Relaxed structures from a DFT study of the reaction C4H12NOSi* + H* → C4H13NOSi at a full inhibitor layer of bis(dimethylamino)dimethylsilane (bound by SiMe2(NMe2)2 + H* → SiC4H12N* + C2H7N; 1.9 per nm²) on a disordered RuO2 layer on Ru(0001), with 3.8 OH per nm² (a model of ruthenium's native oxide)

They can include metastable forms and reference structures, such as a clean host or a free molecule. Learned potentials proposed many of the starting structures, and made any amorphous part.

A slab (C8H26N2O34Ru91Si2, net moment 2 μB), relaxed in r2SCAN+rVV10 with the first 25 atoms held:
163
Lattice="13.485 0 0 -6.7425 11.6784 0 0 0 27.5" pbc="T T F"
Ru 1.348 0.779 6
Ru 4.045 0.779 6
Ru 6.742 0.779 6
Ru 9.439 0.779 6
Ru 12.136 0.779 6
Ru 0 3.114 6
Ru 2.697 3.114 6
Ru 5.394 3.114 6
Ru 8.091 3.114 6
Ru 10.788 3.114 6
Ru -1.349 5.45 6
Ru 1.348 5.45 6
Ru 4.045 5.45 6
Ru 6.742 5.45 6
Ru 9.439 5.45 6
Ru -2.697 7.786 6
Ru 0 7.786 6
Ru 2.697 7.786 6
Ru 5.394 7.786 6
Ru 8.091 7.786 6
Ru -4.046 10.121 6
Ru -1.349 10.121 6
Ru 1.348 10.121 6
Ru 4.045 10.121 6
Ru 6.742 10.121 6
Ru 5.388 1.558 8.03
Ru -1.347 3.905 8.045
Ru 1.339 3.898 8.022
Ru 4.037 3.906 8.049
Ru 9.431 3.887 8.012
Ru -2.681 6.23 8.039
Ru -0.027 6.245 8.037
Ru 2.733 6.245 8.048
Ru -4.038 8.535 8.029
Ru 1.358 8.572 8.046
Ru 6.747 8.555 8.012
Ru -5.39 10.92 8.018
Ru -2.698 10.904 8.038
Ru 10.797 1.542 8.052
Ru 0.006 1.552 8.081
Ru 2.67 1.561 8.073
Ru 8.095 1.553 8.066
Ru 6.745 3.883 8.054
Ru 5.41 6.211 8.075
Ru 8.078 6.239 8.06
Ru -1.35 8.577 8.063
Ru 4.078 8.593 8.071
Ru -0.017 10.889 8.073
Ru 2.702 10.871 8.087
Ru 5.384 10.923 8.054
Ru 1.355 5.531 10.012
Ru -4.06 10.132 10.034
Ru 6.793 10.252 10.046
Ru 6.687 0.76 10.118
Ru 4.035 0.864 10.125
Ru 5.403 3.07 10.101
Ru 10.72 3.068 10.051
Ru -0.037 3.215 10.082
Ru 2.605 3.179 10.125
Ru 6.779 5.363 10.145
Ru 9.444 5.433 10.052
Ru 5.445 7.709 10.141
Ru -2.675 7.787 10.124
Ru -0.01 7.807 10.113
Ru 2.801 7.8 10.119
Ru 8.185 7.799 10.126
Ru 1.323 0.806 10.218
Ru 9.454 0.84 10.153
Ru 12.183 0.851 10.199
Ru 8.115 3.052 10.15
Ru -1.309 5.432 10.193
Ru 4.107 5.452 10.159
Ru 1.247 10.043 10.156
Ru -1.363 10.115 10.176
Ru 4.244 10.063 10.27
O 2.634 10.785 11.363
O 9.48 2.376 11.612
O -0.57 4.253 11.829
O 9.558 5.133 11.982
O 1.283 6.119 11.954
O 5.704 7.405 12.041
O 6.584 0.661 12.06
O 4.006 1.237 12.06
O 2.275 3.462 12.088
O 8.522 7.751 12.108
O 3.1 7.97 12.113
O -2.407 10.204 12.119
O 1.275 1.073 12.237
O 12.039 1.239 12.158
Ru 6.83 8.942 12.244
O 5.079 10.003 12.236
Ru -3.97 11.473 12.248
O 6.889 4.837 12.299
Ru 6.521 11.422 12.339
Ru 4.155 3.215 12.389
O 4.22 5.248 12.414
Ru 6.744 2.641 12.47
Ru 1.817 9.342 12.647
Ru -2.099 5.517 12.741
Ru -0.154 7.524 12.661
Ru -2.882 8.221 12.651
Ru -0.514 10.494 12.773
O -5.413 10.297 12.919
Ru 0.98 4.62 13.131
Ru 8.297 5.956 13.224
Ru 2.728 6.392 13.292
Ru 9.168 2.937 13.541
Ru 5.826 6.028 13.493
O 11.029 3.766 13.583
O -1.259 8.757 13.601
O 5.288 2.82 13.729
O -0.453 5.887 13.747
O -3.333 6.68 13.757
O 1.399 7.81 13.841
O 1.014 10.53 13.832
O 7.712 1.886 13.932
Ru 11.968 2.069 14.021
O 7.184 7.169 14.248
O 10.224 1.505 14.257
O 0.298 3.107 14.315
O 12.752 0.193 14.357
O 8.479 4.432 14.442
O 2.288 4.979 14.504
O 4.297 6.976 14.463
H 5.254 11.293 14.538
H 6.656 4.336 15
O 5.839 4.873 15.002
H 3.383 9.648 15.379
H 7.202 9.155 15.666
Si 0.176 3.356 15.947
H 10.788 4.214 15.937
H 2.114 8.631 16.017
N -1.439 2.506 16.118
Si 4.278 7.43 16.101
H 5.632 9.88 16.055
H -0.973 5.549 16.199
H 0.768 5.712 16.248
C 3.157 8.918 16.163
H 1.641 1.43 16.409
C 6.397 9.193 16.413
H 9.99 2.743 16.509
H 2.457 2.981 16.621
C 10.903 3.337 16.568
C -0.061 5.083 16.566
H 7.648 6.826 16.594
H 12.894 0.639 16.664
H 11.121 0.715 16.733
N 5.826 7.89 16.667
C 1.525 2.439 16.809
C 12.046 1.265 16.923
H 4.211 5.098 16.878
H 2.618 5.836 16.978
C 3.679 6.013 17.141
H 3.241 9.421 17.13
C 6.782 6.97 17.252
H 6.816 9.616 17.337
H 6.326 5.996 17.42
H 11.058 3.647 17.605
H -0.086 5.07 17.661
H 1.382 2.378 17.89
H 12.091 1.52 17.986
H 3.833 6.23 18.201
H 7.141 7.36 18.214
